monoclinic Ni₂TaTe₃ (P2₁/m, monoclinic), geometry optimized at the r²SCAN level, axis convention b < a < c by r²SCAN+SOC (remark: without dispersion, so weakly bound layers or chains may lie too far apart) => product of bulk resistivity and electron mean free path ρ0λ (constant λ, conductivity averaged over directions) 47.4 ×10⁻¹⁶ Ω m²
gas-phase AlH₂(PH₃) fragmentation yielding AlH₂ and PH₃ by CCSD(T)//ωB97X-D3(BJ) (remark: not checked against measurements) => 0 K bond dissociation energy 0.56 eV
amorphous Ga₂O₃, O atom (neighbours Ga at 1.82 Å (which has 4 O), Ga at 1.89 Å (4 O), Ga at 2.11 Å (5 O); 2.31 Å from the defect) at an O vacancy (charge +2; the missing O was bonded to 4 Ga; nearest metals Ga at 2.1 Å, Ga at 2.2 Å, Ga at 2.3 Å, Ga at 2.4 Å and Ga at 3.3 Å), 1 eV broadening, energies calibrated against the measured ZnO peak by r²SCAN with half a core hole (remark: not checked against measurements; a learned potential made the glass) => oxygen K-edge photoabsorption cross section at peak 1 of 2 1.19 Mb, O K-edge absorption cross section at the 2nd of 2 peaks 1.09 Mb
gaseous W(C2H4)(CO)3, name: tricarbonyl(ethylene)tungsten by ωB97M-V//ωB97X-D3(BJ) (remark: not checked against measurements) => adiabatic electron affinity 1.85 eV
methyl-terminated OSG (SiCOH) with Me/Si ≈ 0.33 (Si₃₀C₁₀O₅₅H₃₀ cell), reaction Si-CH3 + NH3 → Si-NH2 + CH4 of one molecule with one Si-CH3 bond, at a typical Si–C linkage of 1.83 Å, target Si bonded to 3 O and 1 C, leaving C to 3 H and 1 Si, with Si–C–X angles of 108°, 112° and 113° by transition-state theory on r²SCAN+rVV10 (remark: not checked against measurements; the glass is a bond-switching model; may be several orders of magnitude too high; no tunnelling or back reaction) => log₁₀ k (k in s⁻¹, from the reactant complex, 25 °C) -25.2, log10 of the rate in s⁻¹, normalized per bond, at the equilibrium gas loading for 1 bar and 25 °C -28.1
gas-phase reaction BMe2(NEtMe) → BMe2(NHMe) + C2H4 by PBE0-D3(BJ) => transition-state imaginary wavenumber (magnitude) 998 1/cm, RTS(C-H) for bond breaking 1.786 Å, RTS(N-C) for bond breaking 1.653 Å, dTS(N-H), forming bond 1.113 Å
otherwise H-covered Si(001)-2×1, reaction Ge2H6(g) → GeH3* + GeH3* (dissociative adsorption) at the two atoms of one dimer (bare Ge and bare Ge), 2.36 nm² cell by HSE06-D3(BJ)//r²SCAN+rVV10 (remark: r2SCAN+rVV10 missed its lab check on barriers) => activation energy with respect to the adsorbed reactant 0.45 eV, transition-state energy relative to the separated reactants -0.21 eV, reverse reaction barrier 2.24 eV, overall reaction barrier, maximum energy rise from any state to a subsequent state 0.45 eV
α-cristobalite SiO2(101) with 4.9 Si-H per nm², band of the Si-H stretch of SiH bonded to three O (8 modes per cell), slab model with a cell area of 1.6 nm² by r²SCAN+rVV10 => bond length averaged over the stretching bonds 1.468 Å, Cartesian force constant of the bonded pair projected onto the bond axis 17.7 eV/Å²
pristine Mo(110), reaction Ru(EtCp)2 → C14H17Ru* + H* (by C-H scission; Ru(EtCp)2 = bis(ethylcyclopentadienyl)ruthenium), 1.12 nm² periodic slab model by optB88-vdW//r²SCAN+rVV10 (remark: r2SCAN+rVV10 missed its lab check on barriers; crowded by its periodic images) => transition-state energy relative to the separated reactants -2.48 eV
two-atom system of uncharged K and Re in free space, lowest state identified, spin-unrestricted SCF by scalar-relativistic MP2 (remark: less sure, as one determinant describes the pair poorly; unlike r2SCAN's) => twice the total spin projection (2S_z) at 2.6 Å 6, twice the total spin projection (2S_z) at 2.8 Å 6
the aqueous cleavage of the Si-N bond of SiH(OH)2-NHSiH3 (a cluster model of silicon nitride) by HF2⁻, 3 further explicit waters, etchant at 1 mol/L, associative path by LC-ωPBE-D3(BJ)/SMD//B3LYP-D4 (remark: this method missed its lab check; ωB97M-V's Si-N barriers are far below those from measured etch rates) => Gibbs free energy barrier at 25 °C (largest rise from the reactants or any preceding minimum) 58.3 kJ mol⁻¹, base-10 logarithm of the per-bond Eyring rate in s⁻¹ at 25 °C and an etchant concentration of 1 mol L⁻¹ 2.6
cubic C (Fd3̄m, cubic), O at a substitutional site, in the q = -2 charge state by r2SCAN => O off-site displacement Δr 0.44 Å
the aqueous cleavage of the Ta-O bond of TaO(OH)2-OTaO(OH)2 (a cluster model of Ta2O5) by H2PO4⁻, 3 further explicit waters, etchant at 1 mol/L, a path on which the metal first binds the new group by LC-ωPBE-D3(BJ)/SMD//B3LYP-D4 (remark: this method missed its lab check; in ωB97M-V/SMD it lies below a neighboring minimum, so is no barrier from that side; includes the metal's uptake of water; the metal may hold too few waters; forms with a further bridge, which can be much lower, were left out) => Gibbs free energy of TS3 (Ta-O bond cleavage) relative to the separated reactants at 25 °C -47.5 kJ mol⁻¹
the gas-phase dissociative electron attachment e⁻ + AlH(SMe) → AlH + SMe⁻ by PBE0-D3(BJ)//ωB97X-D3(BJ) (remark: not checked against measurements) => thermochemical threshold Eth(0 K) 0.82 eV
two-atom system of uncharged He and O in free space, state: lowest found, energy reference: free atoms by scalar-relativistic r²SCAN (remark: not checked against measurements) => interatomic potential at 1.2 Å 2.578 eV, interatomic potential at 1.3 Å 2.209 eV, interatomic potential at 1.4 Å 1.504 eV, interatomic potential at 1.5 Å 1.018 eV, interatomic potential at 1.6 Å 0.684 eV, interatomic potential at 1.8 Å 0.302 eV
dissociation of adsorbed CH₃N(CH₃)CHC(CH₂)O into adsorbed CH₃N(CH₂)CHC(CH₂)O and an adsorbed H atom on Ni-terminated δ-Ni₂Si(100) (axes b < a < c) by r²SCAN+rVV10//rev-vdW-DF2 (remark: not checked against measurements) => reaction energy with each species adsorbed separately 0.37 eV